Computed values

Formula; System; Method; Remark; Energy of the conduction valley at 0.21 of the way from Γ to Z relative to the band edge (undoped host) [eV]; Change on doping in the energy of the conduction valley at 0.21 of the way from Γ to Z relative to the band edge [eV]; Energy of the conduction valley at R relative to the band edge (undoped host) [eV]; Change on doping in the energy of the conduction valley at R relative to the band edge [eV]
heavily germanium-doped InAlP2 (P-4m2) with 12.5% aluminum-site substitution (1.4×10²¹ cm⁻³); chemically ordered alloy, periodic neutral impurities, r2SCAN lattice of the undoped host, spin-orbit coupling neglected; TASK on r2SCAN geometries; not checked against measurements; 0.113; -0.076; 0.117; 0.021